DFT results

With LAK on r2SCAN geometries, we obtain for an O atom (bonded to 3 In and 1 Zn; 3.21 Å from the defect) at an O vacancy holding one H (charge -1; as H on metal; the missing O was bonded to 3 In and 1 Ga; nearest metals Zn at 1.4 Å, In at 1.8 Å, In at 2.3 Å, Ga at 3.0 Å and Ga at 3.5 Å) in low-density a-InGaZnO₄ (ρ = 5.53 g/cm³) (remark: such values missed their lab check; a learned potential made the glass; metals trap two of the electrons, and in HSE06 such forms are almost never as stable as charge +1; includes a lasting rearrangement of the glass) a ¹⁷O quadrupole coupling C_Q (eQV_zz/h) of -1.64 MHz.